Simulation summary

Within HSE06, Pb$_2$STe [R-3m] (R-3m ordering, 25% unlike pairs) is found to have a unit cell dimension a of 4.407 Å, a length of lattice vector c of 43.20 Å, a ρ of 7.872 g/cm^3 and an avg. NN distance r$_{NN}$ of 3.091 Å.
Within PET-OMAD-S (machine-learned potential), Al$_6$N$_5$As [R3] is found to have a bulk elastic modulus of 158 GPa.
Within MACE-MPA-0 (machine-learned potential), Cu$_2$CdSiO$_4$ [Ama2] is found to have a ΔH$_f$ of -1.31 eV atom⁻¹.
NaBaVF$_6$ [P312] (+1% (0001) biaxial strain, out-of-plane dimension fixed) was studied in LDA, where its largest local spin magnetic moment μ$_{spin}$ equals 1.712 μ_B, its E$_{strained}$ − E$_{unstrained}$ equals 1.361 meV per atom and its average in-plane stress (tensile positive) equals 1.376 GPa.
Within PBEsol, Rh$_6$CuNiAl$_4$ [I4/mmm] ((001) biaxial strain, ε = -2.4%) (remark: doubtful) is found to have an E$_{strained}$ − E$_{unstrained}$ of 13.34 meV per atom.
TiNb$_2$MoS$_8$ [Imm2] (pressurized to 1 GPa) was studied in r2SCAN+D3(BJ), where its unit cell dimension a equals 3.266 Å, its cell length b equals 23.87 Å, its length of lattice vector c equals 5.715 Å, its ρ equals 4.370 g/cm^3, its avg. NN distance r$_{NN}$ equals 2.431 Å and its shortest Nb nearest-neighbour distance equals 2.454 Å.
Within HSEsol+SOC, Y$_3$Sc$_2$SiTe$_5$ [C2/m] (+1.6% (010) biaxial strain, out-of-plane dimension fixed) is found to have a calculated band gap of 0.00 eV.
RuPtNiAl [F-43m] was studied in HSEsol (remark: doubtful: the average over energy may be far from the value at the Fermi level itself, and can even change the other way), where its mean density of states in a window of roughly ±0.2 eV centred on E$_F$ equals 1.028 states/eV per atom.